{"formula": "HfCuGaAl", "sg": "Pmmm", "case": "neutral H interstitial, 32-atom cell, from the pure elements", "xc": "r2SCAN meta-GGA", "formation energy E_f [eV]": 0.2}
{"formula": "tetragonal Au7CuAl2", "sg": "I4/mmm", "case": "Cu_{Au} (q = 0) center (11-fold site), 30 atoms per supercell, pure elements as reference", "xc": "vdW-DF-cx", "remark": "doubtful: it includes the strain energy of another functional's geometry", "formation energy E_f [eV]": 0.4}
{"formula": "tetragonal VW2GeSi5", "sg": "I4mm", "case": "Si_{Ge} (q = 0) center, 36 atoms per supercell, pure elements as reference", "xc": "DFT (PBEsol)", "formation energy E_f [eV]": -0.5}
{"formula": "trigonal Cd3STe2", "sg": "P3m1", "case": "v_{Te} (q = 0) center (site 4 of 4), 48 atoms per supercell, pure elements as reference", "xc": "DFT-LDA", "remark": "doubtful: it includes the strain energy of another functional's geometry", "formation energy E_f [eV]": 3.1}
{"formula": "rhombohedral Mg4AuSn", "sg": "R-3m", "case": "O_{i} (q = 0) center, 24 atoms per supercell, pure elements as reference", "xc": "r2SCAN meta-GGA", "remark": "doubtful", "formation energy E_f [eV]": -2.9}
{"formula": "monoclinic Ti5Ru8Al3", "sg": "P2/m", "case": "Ru_{Ti} (q = 0) center (next to 1 Al, 8 Ru and 5 Ti), 32 atoms per supercell, pure elements as reference", "xc": "SG4", "remark": "doubtful: it includes the strain energy of another functional's geometry", "formation energy E_f [eV]": 2.6}
{"formula": "trigonal TiNbCSn", "sg": "P-3m1", "case": "v_{C} (q = 0) center (next to 6 Nb), 32 atoms per supercell, pure elements as reference", "xc": "HSE06 hybrid DFT", "remark": "doubtful: it includes the strain energy of another functional's geometry", "formation energy E_f [eV]": 2.2}
{"formula": "monoclinic La2YLuO6", "sg": "P2_1/c", "case": "La_{Y} (q = 0) center, 40 atoms per supercell, pure elements as reference", "xc": "PET-OMat-S+D3(BJ) (machine-learned potential)", "formation energy E_f [eV]": 1.2}
{"formula": "monoclinic SbTeI", "sg": "C2/m", "case": "Te_{Sb} (q = 0) center, 36 atoms per supercell, pure elements as reference", "xc": "DFT-LDA", "remark": "doubtful: it includes the strain energy of another functional's geometry", "formation energy E_f [eV]": 0.9}
{"formula": "tetragonal Ca2Zn2In", "sg": "P4/mbm", "case": "v_{Ca} (q = 0) center, 30 atoms per supercell, pure elements as reference", "xc": "r2SCAN meta-GGA", "formation energy E_f [eV]": 2.1}
{"formula": "rhombohedral CdZnSSe", "sg": "R3m", "case": "v_{Se} (q = 0) center (site 3 of 4), 48 atoms per supercell, pure elements as reference", "xc": "HSE06 hybrid DFT", "remark": "doubtful: it includes the strain energy of another functional's geometry", "formation energy E_f [eV]": 2.2}
{"formula": "TiNiSi4", "sg": "C2/m", "case": "neutral B interstitial, 36-atom cell, from the pure elements", "xc": "BEEF-vdW", "remark": "doubtful: it includes the strain energy of another functional's geometry", "formation energy E_f [eV]": 0.6}